DFT results

At the ωB97X-D3(BJ) level, gaseous MoOCl(OiPr)⁻ (doublet, anion of: chloro(isopropoxo)oxomolybdenum) shows a shortest center-to-ligand Mo-O distance of 1.677 Å, a longest center-to-ligand Mo–O distance of 1.940 Å, a R_Mo–Cl of 2.353 Å, a smallest ∠(Cl–Mo–O) of 118 °, a widest Cl–Mo–O angle of 119 ° and an O-Mo-O bond angle of 123 °.